First-principles data

DFT (r2SCAN) gives ZnIn4N4S [R3m] (-1% biaxial strain in the (0001) plane) a lowest optical-branch frequency at the BZ center (negative for an imaginary mode) of 42.44 1/cm.
B3LYP gives ordered Mg0.5Cd0.5S [P-4m2] a theoretical bandgap of 3.44 eV.
DD-RSH-CAM predicts that CdPb2S3 [Immm] (+1.6% biaxial strain in the (001) plane) has a theoretical bandgap of 1.12 eV.
PET-OMat-S (machine-learned potential) predicts that InAl5N4P2 [R3] has an arithmetic mean of the Voigt and Reuss shear moduli of 50.63 GPa, a Young's modulus (Voigt–Reuss–Hill average) of 131.4 GPa, an elastic constant C11 of 209.9 GPa, an elastic constant C12 of 83.56 GPa, an elastic constant C13 of 51.97 GPa and an elastic constant C33 of 187.7 GPa.
DFT (r2SCAN) gives LaZrBiO6 [P312] a theoretical bandgap of 2.41 eV.
DFT (r2SCAN) predicts that WCu3 [P63/mmc] has an atomic volume of 12.6 Å^3/atom.
rMGGAC gives ordered Ge0.25Sn0.625Si0.125 [Cmm2] (+3% biaxial strain in the (001) plane) a DOS within ~0.2 eV of EF of 0.059 states/eV per atom.
hybrid DFT (HSE06) predicts that B2 CoAl [Pm-3m] (+3% biaxial strain in the (111) plane) has a theoretical bandgap of 0.00 eV. Experiment gives unstrained CoAl (Pm-3m) a band gap of 0 eV (metallic, no gap).
rVV10 gives SO2 [P212121] a lowest optical-branch frequency at the BZ center (negative for an imaginary mode) of 58.70 1/cm.
rVV10 gives ZnBiI [Cmcm] a lowest optical-branch frequency at the BZ center (negative for an imaginary mode) of 15.15 1/cm.
LDA (VWN) gives BaAgSn [Imm2] a theoretical bandgap of 0.00 eV.
DFT-PBEsol gives Ti4Mg3 [P6/mmm] a lowest optical-branch frequency at the BZ center (negative for an imaginary mode) of 32.30 1/cm.